Calculated properties

Compound  Space group  Case  Method  Remark  Result
5-atom silver cluster on the bare (0001) face of β-Si3N4  -  unreacted with the surface  r²SCAN+rVV10  this method missed its lab check; the surface is metastable, as it has a lower form; the flat form isn't level  energy of the heaped or upright form less the flat-lying form 0.08 eV
diamond cubic Si  Fd-3m  Ga on Si's site next to interstitial C, net spin 1 μB at charge 0 and 0 μB at charge -1, in a metastable form at charge 0  HSE06 + one-dimensional multiphonon theory  from an extrapolated curve; other routes probably dominate; such values missed their lab check badly, and real capture can be far faster  hole-capture cross section of the -1 charge state at 300 K, direct multiphonon process 4.3e-22 cm²; hole-capture cross section of the -1 charge state at 150 K, direct multiphonon process 1.6e-23 cm²; hole-capture cross section of the -1 charge state at 450 K, direct multiphonon process 6.6e-21 cm²; hole trapping coefficient at 300 K via direct multiphonon emission, trap charge state -1 prior to capture 6.7e-15 cm³/s; local Arrhenius activation energy of the cross-section for capturing a hole at charge -1, near 300 K 0.16 eV
gas-phase dissociative ionization e⁻ + Co(MeCp)(CO) → Co(MeCp) + CO⁺ + 2 e⁻  -  -  ωB97M-V//ωB97X-D3(BJ)  not checked against measurements  thermodynamic threshold (T = 0 K) 16.03 eV
single Ru adatom on Ta(110) with 0.25 ML Si substituted into the top layer  -  -  RPBE  the same calculation in r2SCAN+rVV10 missed its lab check on metal adatoms; the added element's arrangement is assumed  ΔE_ads from the free atom (negative = exothermic) -6.487 eV
reaction Ru(tmm)(CO)3* + O* → Ru(CH2C(CH)CH2)(CO)3* + OH* on Ru(10-15)  -  tmm: trimethylenemethane  harmonic transition-state theory on rev-vdW-DF2  this method missed its lab check on barriers; a lower path, on which other bonds change too, may exist; only an estimate, as no saddle converged  log10 of the forward rate constant in s⁻¹ at 200 °C, per site at unit coverages -2.6; log10 of the forward rate constant in s⁻¹ at 300 °C, per site at unit coverages 0.2; log10 of the forward rate constant in s⁻¹ at 400 °C, per site at unit coverages 2.1; lg(k_rev/s⁻¹) at 300 °C, site-normalised, unit coverages -3.0
P21/c ZrO2 with 3.12% of the cations replaced by Ga and 3.12% by Ta  -  stress-free, one quasi-random Zr30GaTaO64 cell  r²SCAN+rVV10  not checked against measurements  arithmetic mean of the Voigt and Reuss bulk moduli 171 GPa; polycrystalline shear modulus in the Hill approximation 90 GPa
polar orthorhombic (Pca21) HfO2 with Nb on 3.12% of the cation sites and N on 1.56% of the anion sites  -  stress-free, one quasi-random Hf31NbO63N cell, uniform polarization reversal with oxygen crossing the cation planes, through Pbcm  r²SCAN+rVV10  -  mean anion displacement relative to the cations 0.685 Å; average dynamical charge per anion along the switching path -2.04 e
ferroelectric orthorhombic hafnia  -  Pd_i diffusion, path: the lowest for long-range travel along one line, charge +2  DFT-PBEsol  not checked against measurements  migration energy barrier 2.09 eV
CH3C(CH2)NC(ads) → CH2C(CH2)NC(ads) + H(ads) on NiSi(111) with mixed Ni/Si termination  -  -  harmonic transition-state theory on RPBE//rev-vdW-DF2  the barrier may be far too high, as the path may not begin at the reactant's lowest pose  lg(k_rev/s⁻¹) at 300 °C, site-normalised, unit coverages 3.4
trigonal barium disilicide  P-3m1  -  r²SCAN + Boltzmann transport with electron-phonon scattering  this method missed its lab check on Hall coefficients for a constant mean free path  low-field ordinary Hall constant at 295 K for a field applied along the a direction (positive if hole-like) -4.79 ×10⁻¹⁰ m³/C; ordinary Hall resistivity per unit field ρ_H/B at 295 K for weak B along c (negative for electron-like conduction) -6.50 ×10⁻¹⁰ m³/C; direction-averaged ordinary low-field Hall coefficient R_H at 295 K (negative for electrons) -5.36 ×10⁻¹⁰ m³/C; phonon-limited Hall mobility at 295 K from direction-averaged transport coefficients 17 cm²/(V s)
amorphous oxide with a metal composition of In:Ga:Zn = 2:2:1  -  In atom (bonded to 5 O; 3.03 Å from the defect) at interstitial H (charge -1; as H on metal; nearest metals Zn at 1.6 Å, In at 1.9 Å, In at 3.0 Å, Zn at 3.3 Å and Zn at 3.3 Å)  HSE06 on r²SCAN geometries  such values missed their lab check, which had only other elements; a learned potential made the glass; usually not the lowest form at this charge; includes a lasting rearrangement of the glass  ¹¹⁵In nuclear quadrupole coupling constant (C_Q) 337 MHz
single W adatom on one layer of pseudomorphic Ag on Pt(111)  -  -  transition-state theory on RPBE with PBEsol's prefactor  not checked against measurements; the added element's arrangement is assumed; only a scale, as the barrier is under 3 kT  hopping rate per path in the easiest direction at 25 °C 3.2e+11 s⁻¹; hopping rate per path in the easiest direction at 100 °C 4.1e+11 s⁻¹; hopping rate per path in the easiest direction at 250 °C 5.7e+11 s⁻¹; hopping rate per path in the easiest direction at 400 °C 6.7e+11 s⁻¹
bare W(110)  -  reaction Ru(dmbd)(CO)3 → Ru(dmbd)(CO)2* + CO* (Ru(dmbd)(CO)3 = tricarbonyl(2,3-dimethylbutadiene)ruthenium), 1.13 nm² cell  RPBE//r²SCAN+rVV10  not checked against measurements  adsorbed-product state energy with respect to the isolated reactants -2.31 eV
CH3CHCH2(ads) on hex. MoSi2(10-11) (Si-term.)  -  -  r²SCAN+rVV10//rev-vdW-DF2  the same calculation in rev-vdW-DF2 missed its lab check on binding energies  Gibbs adsorption energy within the harmonic approximation at 200 °C and 10 Pa -0.27 eV; Gibbs adsorption energy within the harmonic approximation at 300 °C and 10 Pa 0.00 eV; Gibbs adsorption energy within the harmonic approximation at 400 °C and 10 Pa 0.27 eV
Ga vacancy at the 180° domain wall on (10-10) in wurtzite GaN  -  the zigzag inversion boundary IDB*, charge -3, one defect per 99 Å² of wall, wall moving held flat  r²SCAN on r²SCAN+rVV10 geometries  not checked against measurements  pristine-wall migration barrier for the same area of wall 3.418 eV
the gas-phase dissociative electron attachment e⁻ + WF(NH2) → W(NH2) + F⁻  -  -  r²SCAN-D4//ωB97X-D3(BJ)  not checked against measurements; a ground state's spin is unsure  thermodynamic threshold (T = 0 K) 2.83 eV
reaction N2F4(g) + e⁻ → NF2⁺(g) + NF2(g) + 2e⁻  -  parent molecule: tetrafluorohydrazine  B2GP-PLYP-D3(BJ)//ωB97X-D3(BJ)  this method's mean absolute error is over its lab check's limit  thermodynamic threshold (T = 0 K) 12.32 eV
the aqueous reaction H2O + SiF2(OH)(OSiF3) → SiF3(OH) + SiF2(OH)2  -  undissociated molecules at 1 mol/L in pure water, no explicit solvent  PBE0-D3(BJ)/SMD//B3LYP-D4  checked against only a few measurements  reaction free energy at 25 °C -10.4 kJ/mol
the gas-phase dissociation 2-C4F8⁺ → CF3CFCCF3 + F⁺  -  parent molecule: (E)-octafluoro-2-butene  ωB97M-V//ωB97X-D3(BJ)  not checked against measurements  ΔE_diss(0 K) 11.86 eV
amorphous oxide with a metal composition of In:Ga:Zn = 1:4:1  -  O atom (neighbours Ga at 1.84 Å (which has 5 O), Ga at 2.09 Å (4 O), Ga at 2.21 Å (6 O), In at 2.27 Å (5 O); 2.27 Å from the defect) at an O vacancy (charge +1; the missing O was bonded to 3 Ga; nearest metals Ga at 1.8 Å, Ga at 2.0 Å, Ga at 2.2 Å, Ga at 3.1 Å and Zn at 3.1 Å)  LAK on r²SCAN geometries  not checked against measurements; a learned potential made the glass; it may ionize in a larger cell; this form is never the stable one in HSE06  one-third of the trace of the ¹⁷O hyperfine tensor -100 MHz; ¹⁷O hyperfine coupling A_xx (smallest-magnitude principal value) -88.0 MHz; intermediate-magnitude principal value of the ¹⁷O hyperfine tensor -88.0 MHz; largest-magnitude principal value of the ¹⁷O hyperfine tensor -125 MHz
amorphous In-Ga-Zn oxide (In:Ga:Zn = 1:1:4)  -  O atom (bonded to 1 In, 1 Ga and 2 Zn; 2.77 Å from the defect) at interstitial H (charge -1; as H on metal; nearest metals Zn at 1.6 Å, Zn at 1.8 Å, In at 2.9 Å, Zn at 3.0 Å and In at 3.3 Å)  HSE06 on r²SCAN geometries  such values missed their lab check; a learned potential made the glass; usually not the lowest form at this charge  ¹⁷O quadrupole coupling constant (C_Q) -2.76 MHz
amorphous oxide with a metal composition of In:Ga:Zn = 4:2:3  -  O atom (neighbours Ga at 1.89 Å (which has 5 O), Zn at 2.08 Å (5 O), In at 2.10 Å (6 O), In at 2.26 Å (6 O)), defect-free, quenched sample 4, 1 eV broadening, energy scale calibrated to ZnO's measured peak  r²SCAN with half a core hole  such values missed their lab check; a learned potential made the glass  photon energy of the 5th of 6 absorption maxima at the oxygen K edge 543.2 eV; photon energy of the 6th of 6 absorption maxima at the oxygen K edge 546.5 eV
gas-phase reaction Si(iPr)(NMe2)3 → SiH(NMe2)3 + propene  -  -  transition-state theory on ωB97M(2)//PBE0-D3(BJ)  not checked against measurements  base-10 logarithm of the high-pressure limiting rate constant (in s⁻¹) at 200 °C -27.3; base-10 logarithm of the high-pressure limiting rate constant (in s⁻¹) at 300 °C -20.3; base-10 logarithm of the high-pressure limiting rate constant (in s⁻¹) at 400 °C -15.3
amorphous SiO2 with 4.1 OH per nm²  -  reaction O-Si(OEt)3* + H2O → O-Si(OH)(OEt)2* + EtOH (co-reactant's ligand exchange; following O-H* + Si(OEt)4 → O-Si(OEt)3* + EtOH; the grafted Si is bonded to one O of the surface), 1.45 nm² cell  r²SCAN+rVV10  one patch of a glass that a learned potential made  d(Si–O) at the TS (bond formed) 1.83 Å; distance between H and O at the transition state, the shorter of two bonds the reaction forms 1.27 Å; distance between H and O at the transition state, the longer of two bonds the reaction forms 1.51 Å; TS bond length of the shorter of the two O–H bonds that are cleaved 1.02 Å; transition-state interatomic distance of the O–H bond broken in the reaction, larger of two values 1.15 Å; d(Si–O) at the TS (bond cleaved) 1.81 Å